First-principles data

Compound	Symmetry	Theory	Remark	CBM effective mass [m_e]
As₂OSe₂	C2/m, monoclinic	rVV10	doubtful	0.27
K₂YbCl₄	I4/mmm, tetragonal	r2SCAN meta-GGA	-	0.45
Cs₂SnHgBr₆	R3̄, rhombohedral	vdW-DF	-	0.24
LiScTe₂	P3m1, trigonal	r2SCAN meta-GGA	-	0.78
TiW₂O₈	P3̄m1, trigonal	r2SCAN+D3(BJ)	-	0.89
Rb₂NaInI₃Cl	Pm, monoclinic	r2SCAN meta-GGA	-	0.61
Cu₂GaAlO₄	P3̄m1, trigonal	DFT (PBEsol)	-	0.54
SrZrGe₂O₇	C2, monoclinic	MS2	-	0.47